Computed values

According to HISS, a Ge dangling bond (backed by two Ge and one Si) with added F near the interface of SiO2 on relaxed Si0.25Ge0.75(001) (0.5 Å into the Si0.25Ge0.75 from interface 2) (remark: one site in one model; the site was built around H, so may be tight; a lower structure may be missing; not checked against measurements) has a binding energy (positive if bound) relative to a free F atom (charge 0 before and after) of 4.90 eV, a binding energy (positive if bound) relative to a free F atom (Fermi level at the VBM of Si0.25Ge0.75) of 4.90 eV, a binding energy (positive if bound) relative to a free F atom (Fermi level at mid-gap of Si0.25Ge0.75) of 4.64 eV and a binding energy (positive if bound) relative to a free F atom (Fermi level at the CBM of Si0.25Ge0.75) of 4.09 eV.
According to r2SCAN-D4//ωB97X-D3(BJ), the gas-phase ion-pair formation e⁻ + ScEt2(NH2) → ScEt2⁺ (rearranged) + NH2⁻ + e⁻ (remark: not checked against measurements) has a thermochemical threshold energy at 0 K of 8.95 eV.